formula, symmetry, system, method, remark, result
Hf3Si (hafnium silicide), -, "(100)-oriented film, ≈11 Å thick, Hf → Ti substitution at the outermost Hf sites", DFT-r2SCAN, -, density of states within about 0.2 eV of the Fermi level 0.728 states/eV per atom; spin polarisation near the Fermi level 0.12 %; largest spin moment on one atom 1.246 μB
Ca3Mg6Sb2PAs3, P31m, -, HLE17, -, calculated band gap 1.73 eV
Rh-Ni-Al compound Rh2NiAl, #225, "(110) facet, 4.2 Å thick layer", DFT-HSE06, doubtful: it includes the strain energy of another functional's geometry, surface energy 2.04 J/m²
Y6Lu2O (yttrium lutetium oxide), #225, -, r2SCAN+rVV10, -, density of states within about 0.4 eV of the Fermi level 1.251 states/eV per atom
FrPbF3 (francium lead fluoride), #161, "Sn dopant on a Pb site (SnPb), 1 of 6 replaced", PET-MAD-S 1.6+D3(BJ) (machine-learned potential), doubtful, substitution energy 0.48 eV
Sn3GeSi2, I-4m2, "neutral Sn vacancy (next to 2 Ge and 2 Si), 30-atom cell, from the pure elements", SCAN+rVV10, doubtful: it includes the strain energy of another functional's geometry, defect formation energy 3.35 eV
8H-SiC, -, "Zn dopant on a Si site (ZnSi) (site 4 of 4), with 3.12% zinc", DFT-PBEsol, "doubtful: the moment doesn't fit the electron count, so bands are partly filled on this k-mesh", net spin moment of the cell 0.505 μB; largest spin moment on one atom 0.049 μB
Cs2TaI6 (cesium tantalum iodide), #225, -, DFT-r2SCAN, -, density of states within about 0.4 eV of the Fermi level 0.773 states/eV per atom
Rh-Co-Ni compound RhCo5Ni, #160, -, PET-OMat-S (machine-learned potential), -, elastic constant C44 87.52 GPa; Poisson's ratio (Hill average) 0.214; longitudinal speed of sound in a polycrystal 5.486 km/s; transverse speed of sound in a polycrystal 3.310 km/s; elastic Debye temperature 483.6 K
In2NAs, #26, -, BEEF-vdW, -, density of states within about 0.2 eV of the Fermi level 0.063 states/eV per atom
Sc2Pt4ZnSi3 (scandium platinum zinc silicide), #115, "neutral Pt self-interstitial (Pt(i)), calculated in a cell of 30 atoms", r2SCAN+SOC, -, density of states within about 0.4 eV of the Fermi level 0.515 states/eV per atom
W3ReSe8, Imm2, "S substituting for Se (site 4 of 4), 1 in 16", PET-OMAD-S (machine-learned potential), doubtful: it includes the strain energy of another functional's geometry, substitution energy -0.40 eV
BaSrNiMoO6, #216, -, DFT-PBEsol, -, shear modulus (Hill average) 76.33 GPa; Young's modulus (Hill average) 196.4 GPa; highest zone-centre vibration of the computed cell 774.2 cm⁻¹; largest spin moment on one atom 1.558 μB; Poisson's ratio (Hill average) 0.286; longitudinal speed of sound in a polycrystal 6.307 km/s
Ca-Pt-Sn compound Ca2Pt2Sn, #12, "Ge dopant on a Sn site (GeSn), 1 of 6 replaced", DFT-HSE06, -, substitution energy 0.06 eV
V2CGe, #160, "neutral missing vanadium atom (Va(V)) (site 1 of 2), calculated in a cell of 28 atoms", DFT (LDA), -, density of states within about 0.4 eV of the Fermi level 0.599 states/eV per atom
Pd3Te, I-4, "(110) surface, 14.4 Å film", DFT-r2SCAN, -, density of states within about 0.2 eV of the Fermi level 0.404 states/eV per atom